Simulation summary

Within r²SCAN+rVV10, H₂Se on the 2×1 reconstructed Si(100) surface terminated by one Cl per dimer atom (not dissociated, surface concentration 0.85E14 cm-2) is found to have a shortest adsorbate-surface H(ads)···Cl(surf) contact (non-bonded) of 3.04 angstrom and a largest change in selenium-hydrogen bond length on adsorption of 0.001 angstrom. CHF₃ on Si₀.₅Ge₀.₅(100)-(2×1):Cl, one Cl on every dimer atom (not dissociated, surface concentration 0.82E14 cm-2) was studied in r²SCAN+rVV10 (remark: one random arrangement of the alloy), where its shortest adsorbate-surface H(ads)···Cl(surf) contact (non-bonded) equals 2.95 angstrom, its largest change in carbon-fluorine bond length on adsorption equals 0.002 angstrom and its largest change in carbon-hydrogen bond length on adsorption equals 0.000 angstrom.